First-principles data

enargite-type Cu<sub>3</sub>PS<sub>4</sub>, (001) biaxial strain, ε = -1.6%; r²SCAN; static dielectric constant: 10
Ca<sub>6</sub>S<sub>5</sub>Se (C2/m, #12), at p = 4 GPa; GGA-PBEsol; static dielectric constant: 11
InPSTe<sub>3</sub> (P1, #1); r²SCAN (remark: doubtful); static dielectric constant: 14
Cs2SrMg2S4 (C2/m); GGA-PBEsol; static dielectric constant: 9
BaGeAs<sub>2</sub>O<sub>8</sub> (C2/m, #12), (001) biaxial strain, ε = -2%; GGA-PBEsol; static dielectric constant: 11
Na<sub>2</sub>MgSiSe<sub>4</sub> (I-42m, #121); N12; static dielectric constant: 12
CsCdBiCl<sub>6</sub> (P312, #149); r²SCAN; static dielectric constant: 8
SrAgSCl (P4/nmm, #129), uniaxial strain ε = -1.2% along [001]; r2SCAN+D3(BJ)-ATM; static dielectric constant: 23